DFT results

Crystal	Symmetry	System	Theory	Remark	Result
2H-TaS2	P63/mmc	Hf substituting for Ta, 12.5% Hf	r2SCAN+D3(BJ)	-	lattice constant a 3.345 Å; lattice constant c 12.12 Å; mean distance from the doped site to its 6 nearest neighbours 2.520 Å; change in volume per atom 1.682 %
SnRa2(111) slab	Fm-3m	14.7 Å thin film	HSE06	-	electron affinity 1.98 eV
CoPdAs6	C2/m	(100) surface, 8.4 Å film	HSE06	-	work function 4.72 eV
AlInV4C2(11-20) slab	P-6m2	7.3 Å thin film	r2SCAN+D3(BJ)-ATM	-	density of states within about 0.2 eV of the Fermi level 0.667 states/eV per atom
Ga4HgSb4Te(11-20) slab	R3m	8.7 Å thin film	HSE06	-	computed band gap 1.18 eV
Ni3Mn(0001) slab	P6_3/mmc	4.0 Å thin film	HISS	-	net moment 1.83 μB/atom
RuNb8	I4/mmm	-	PBEsol	-	volume 16.9 Å³/atom
A15 PtNb3	Pm-3n	Li_Nb defect, 1 of 24 replaced	PBEsol	-	substitution energy 0.78 eV
Ni3Pt2Co2(100) slab	C2/m	8.0 Å thin film	EAM (force field)	-	surface energy 2.49 J/m2
Y3MgBa3Se8	R-3m	Te_Se defect (6-fold site), 1 of 16 replaced	HSE06	-	density of states within about 0.4 eV of the Fermi level 0.201 states/eV per atom
Pt2FeW(110) slab	P4/mmm	3.8 Å thin film	r2SCAN	-	surface energy 2.48 J/m2
Ni3N	P6322	neutral N interstitial, 24-atom cell, N-rich	r2SCAN	-	defect formation energy 1.53 eV
SnZn5Sc6(010) slab	Cmmm	21.3 Å thin film	PET-MAD-S 1.6 (machine-learned potential)	-	surface energy 1.55 J/m2
Rh3GeBi2	Cmc21	(100) surface, 11.6 Å film	r2SCAN+SOC	doubtful: it includes the strain energy of another functional's geometry	surface energy 0.70 J/m2
Ti5Zr5Ge6	Amm2	neutral Ge_Ti defect (8-fold site), 32-atom host supercell, chemical potentials taken from the elemental phases	HSE06	doubtful: it includes the strain energy of another functional's geometry	defect formation energy 2.20 eV
TaLaSi3(11-20) slab	P6_3/mmc	6.2 Å thin film	r2SCAN+SOC	-	density of states within about 0.2 eV of the Fermi level 0.637 states/eV per atom
YNi4B	P6/mmm	C substituting for B, 25% C	LDA	-	density of states within about 0.4 eV of the Fermi level 0.574 states/eV per atom
Mg2Sr3Ba3(100) slab	Immm	8.9 Å thin film	PBEsol	-	surface energy 0.41 J/m2
Cs3Cl2Br	P-3m1	O substituting for Cl, 1 in 8	r2SCAN+D3(BJ)	-	net spin moment of the cell 1 μB; largest spin moment on one atom 0.748 μB
AlGeP	P3m1	-	r2SCAN	-	hole mass (harmonic mean over directions) 0.181 m_e
GaZnIr2	P4/mmm	neutral O_i defect, 32 atoms/cell	r2SCAN	-	largest shift of a host atom 0.312 Å
MnRhSb	F-43m	(110) surface, 6.4 Å film	WC	-	density of states within about 0.2 eV of the Fermi level 0.856 states/eV per atom; largest spin moment on one atom 3.852 μB
Bi2Sb4S2Te7	P3m1	neutral V_Te defect (site 3 of 7), 45-atom host supercell, chemical potentials taken from the elemental phases	MACE-MPA-0+D3(BJ) (machine-learned potential)	-	defect formation energy 1.30 eV
SrLiAs(010) slab	Pnma	6.7 Å thin film	r2SCAN+rVV10	-	computed smallest direct gap 1.323 eV